Computed values

* La2Ir7 in R-3m, rhombohedral, r2SCAN structure: r2SCAN + Boltzmann transport with a constant mean free path (remark: this method missed its lab check) apparent charge-carrier density from the modulus of the mean Hall constant at 295 K 2.86 ×10²² cm⁻³, μH/λ at 295 K (mean free path λ in nm) 1.37 cm² V⁻¹ s⁻¹
* CaHgPb in P6_3/mmc, hexagonal, r2SCAN structure: r2SCAN + Boltzmann transport with a constant mean free path (remark: this method missed its lab check) apparent charge-carrier density from the modulus of the mean Hall constant at 295 K 1.67 ×10²² cm⁻³, μH/λ at 295 K (mean free path λ in nm) 1.70 cm² V⁻¹ s⁻¹
* SrZn5 in Pnma, r2SCAN structure, axes b < c < a: r2SCAN + Boltzmann transport with a constant mean free path (remark: this method missed its lab check) apparent charge-carrier density from the modulus of the mean Hall constant at 295 K 1.74 ×10²² cm⁻³, μH/λ at 295 K (mean free path λ in nm) 1.82 cm² V⁻¹ s⁻¹
* L10 PtZn, r2SCAN structure: HSE06 + Boltzmann transport with a constant mean free path (remark: the same calculation in r2SCAN missed its lab check) apparent charge-carrier density from the modulus of the mean Hall constant at 295 K 4.87 ×10²² cm⁻³, μH/λ at 295 K (mean free path λ in nm) 1.19 cm² V⁻¹ s⁻¹
* zirconium dodecaboride in Fm-3m, cubic, r2SCAN structure: HSE06 + Boltzmann transport with a constant mean free path (remark: the same calculation in r2SCAN missed its lab check) apparent charge-carrier density from the modulus of the mean Hall constant at 295 K 2.72 ×10²² cm⁻³, μH/λ at 295 K (mean free path λ in nm) 1.75 cm² V⁻¹ s⁻¹
* C14 Laves phase KAu2 in P63/mmc, r2SCAN structure: HSE06 + Boltzmann transport with a constant mean free path (remark: the same calculation in r2SCAN missed its lab check) apparent charge-carrier density from the modulus of the mean Hall constant at 295 K 2.84 ×10²² cm⁻³, μH/λ at 295 K (mean free path λ in nm) 1.07 cm² V⁻¹ s⁻¹
* Ru2Al3 in I4/mmm, r2SCAN structure: PBEsol + Boltzmann transport with a constant mean free path (remark: the same calculation in r2SCAN missed its lab check; so anisotropic that a polycrystal's value can lie far from the mean) apparent charge-carrier density from the modulus of the mean Hall constant at 295 K 1.93 ×10²² cm⁻³, μH/λ at 295 K (mean free path λ in nm) 1.93 cm² V⁻¹ s⁻¹
* α-ThSi2-type lanthanum digermanide in I4_1/amd, tetragonal, r2SCAN structure: r2SCAN + SOC + Boltzmann transport with a constant mean free path (remark: the same calculation in r2SCAN missed its lab check) apparent charge-carrier density from the modulus of the mean Hall constant at 295 K 0.989 ×10²² cm⁻³, μH/λ at 295 K (mean free path λ in nm) 3.26 cm² V⁻¹ s⁻¹
* ilmenite-type silver bismuthate, r2SCAN structure: HSE06 + Boltzmann transport with a constant mean free path (remark: the same calculation in r2SCAN missed its lab check; its Fermi surface is small, so slight doping could change this greatly; this method found a gap on its coarse mesh, which may be false) apparent charge-carrier density from the modulus of the mean Hall constant at 295 K 0.00262 ×10²² cm⁻³, μH/λ at 295 K (mean free path λ in nm) 13.7 cm² V⁻¹ s⁻¹
* B2 MgAu in Pm-3m, cubic, r2SCAN structure: r2SCAN + Boltzmann transport with a constant mean free path (remark: this method missed its lab check) apparent charge-carrier density from the modulus of the mean Hall constant at 295 K 16.9 ×10²² cm⁻³, μH/λ at 295 K (mean free path λ in nm) 0.421 cm² V⁻¹ s⁻¹
* SrPtIn4 in Cmcm, orthorhombic, r2SCAN structure, axes a < c < b: HSE06 + Boltzmann transport with a constant mean free path (remark: the same calculation in r2SCAN missed its lab check) apparent charge-carrier density from the modulus of the mean Hall constant at 295 K 6.65 ×10²² cm⁻³, μH/λ at 295 K (mean free path λ in nm) 0.522 cm² V⁻¹ s⁻¹
* Re3Ge7 in Cmcm, orthorhombic, r2SCAN structure, axes a < b < c: LAK + Boltzmann transport with a constant mean free path (remark: the same calculation in r2SCAN missed its lab check; so anisotropic that a polycrystal's value can lie far from the mean) apparent charge-carrier density from the modulus of the mean Hall constant at 295 K 0.239 ×10²² cm⁻³, μH/λ at 295 K (mean free path λ in nm) 3.32 cm² V⁻¹ s⁻¹
* La4Si4I3 in C2/m, monoclinic, r2SCAN structure, axes b < c < a: r2SCAN + Boltzmann transport with a constant mean free path (remark: this method missed its lab check; without dispersion, so weakly bound layers or chains may lie too far apart; may not be converged; the bands' parts of the mean Hall coefficient nearly cancel, so unequal scattering could change even its sign; so anisotropic that a polycrystal's value can lie far from the mean; numerically unsure, as it hardly conducts in one direction) apparent charge-carrier density from the modulus of the mean Hall constant at 295 K 0.475 ×10²² cm⁻³
* perovskite LaPdO3, r2SCAN structure, axes c < a < b: HSE06 + Boltzmann transport with a constant mean free path (remark: the same calculation in r2SCAN missed its lab check; the mean Hall coefficient's sign depends on the scattering that is assumed; so anisotropic that a polycrystal's value can lie far from the mean) apparent charge-carrier density from the modulus of the mean Hall constant at 295 K 3.42 ×10²² cm⁻³, μH/λ at 295 K (mean free path λ in nm) 0.946 cm² V⁻¹ s⁻¹
* Mg2Ir5SiB2 in P4/mbm, r2SCAN structure: r2SCAN + SOC + Boltzmann transport with a constant mean free path (remark: the same calculation in r2SCAN missed its lab check; the mean Hall coefficient's sign depends on the scattering that is assumed; so anisotropic that a polycrystal's value can lie far from the mean) apparent charge-carrier density from the modulus of the mean Hall constant at 295 K 5.44 ×10²² cm⁻³, μH/λ at 295 K (mean free path λ in nm) 0.399 cm² V⁻¹ s⁻¹
* D019 Mg0.25Cd0.75, r2SCAN structure: LAK + Boltzmann transport with a constant mean free path (remark: the same calculation in r2SCAN missed its lab check) apparent charge-carrier density from the modulus of the mean Hall constant at 295 K 17.6 ×10²² cm⁻³, μH/λ at 295 K (mean free path λ in nm) 0.253 cm² V⁻¹ s⁻¹
* antiperovskite La3AlC, r2SCAN structure: r2SCAN + Boltzmann transport with a constant mean free path (remark: this method missed its lab check; the bands' parts of the mean Hall coefficient nearly cancel, so unequal scattering could change even its sign) apparent charge-carrier density from the modulus of the mean Hall constant at 295 K 5.32 ×10²² cm⁻³, μH/λ at 295 K (mean free path λ in nm) 0.367 cm² V⁻¹ s⁻¹
* antiperovskite Ca3TlN, r2SCAN structure: r2SCAN + SOC + Boltzmann transport with a constant mean free path (remark: the same calculation in r2SCAN missed its lab check; the mean Hall coefficient's sign depends on the scattering that is assumed) apparent charge-carrier density from the modulus of the mean Hall constant at 295 K 24.9 ×10²² cm⁻³, μH/λ at 295 K (mean free path λ in nm) 0.114 cm² V⁻¹ s⁻¹
* Mo2BC in Cmcm, r2SCAN structure, axes c < a < b: r2SCAN + SOC + Boltzmann transport with a constant mean free path (remark: the same calculation in r2SCAN missed its lab check; the lattice has imaginary phonons at 295 K in one or more functionals; so anisotropic that a polycrystal's value can lie far from the mean) apparent charge-carrier density from the modulus of the mean Hall constant at 295 K 3.03 ×10²² cm⁻³, μH/λ at 295 K (mean free path λ in nm) 1.82 cm² V⁻¹ s⁻¹
* Heusler Ni2NbGa in Fm-3m, r2SCAN structure: r2SCAN + Boltzmann transport with a constant mean free path (remark: this method missed its lab check; the lattice has imaginary phonons at 295 K in one or more functionals) apparent charge-carrier density from the modulus of the mean Hall constant at 295 K 2.08 ×10²² cm⁻³, μH/λ at 295 K (mean free path λ in nm) 2.40 cm² V⁻¹ s⁻¹
* Re3B in Cmcm, orthorhombic, r2SCAN structure, axes a < c < b: r2SCAN + Boltzmann transport with a constant mean free path (remark: this method missed its lab check; so anisotropic that a polycrystal's value can lie far from the mean) apparent charge-carrier density from the modulus of the mean Hall constant at 295 K 4.94 ×10²² cm⁻³, μH/λ at 295 K (mean free path λ in nm) 1.35 cm² V⁻¹ s⁻¹
* Ta2Si in I4/mcm, r2SCAN structure: r2SCAN + Boltzmann transport with a constant mean free path (remark: this method missed its lab check; the bands' parts of the mean Hall coefficient nearly cancel, so unequal scattering could change even its sign) apparent charge-carrier density from the modulus of the mean Hall constant at 295 K 2.32 ×10²² cm⁻³, μH/λ at 295 K (mean free path λ in nm) 1.62 cm² V⁻¹ s⁻¹
* YRh2Si in P6_3/mmc, hexagonal, r2SCAN structure: HSE06 + Boltzmann transport with a constant mean free path (remark: the same calculation in r2SCAN missed its lab check; so anisotropic that a polycrystal's value can lie far from the mean) apparent charge-carrier density from the modulus of the mean Hall constant at 295 K 0.614 ×10²² cm⁻³
* La2CuGe6 in Amm2, orthorhombic, r2SCAN structure, axes b < a < c: LAK + Boltzmann transport with a constant mean free path (remark: the same calculation in r2SCAN missed its lab check; so anisotropic that a polycrystal's value can lie far from the mean) apparent charge-carrier density from the modulus of the mean Hall constant at 295 K 0.605 ×10²² cm⁻³, μH/λ at 295 K (mean free path λ in nm) 3.90 cm² V⁻¹ s⁻¹